First-principles data

When the barium tin zirconium oxide Ba2SnZrO6 (space group P4/mmm) is calculated with SevenNet-l3i5 (machine-learned potential), the lowest ω_opt(Γ) (< 0 if imaginary) is 79.42 1/cm. When As1 In3 P2 (space group I-4m2) is calculated with PBE+D3(BJ), the lowest ω_opt(Γ) (< 0 if imaginary) is 51.66 1/cm.